First-principles data

NiMn2Cr (Fm-3m) was studied in OFR2 (remark: doubtful), where its net magnetization equals 1.25 μ_B/atom.